First-principles data

Compound	Space group	Functional	Result
NbW3Si8	Immm	PBE	formation energy from the elements -0.37 eV per atom
O4 Sc1 Ta1	Cmc21	PBEsol	lattice parameter a 3.718 Å; b 15.69 Å; c 5.193 Å; mass density 6.359 g/cc; mean distance to the closest neighbouring atom 1.955 Å; minimum first-shell coordination distance d_min of Sc 2.064 Å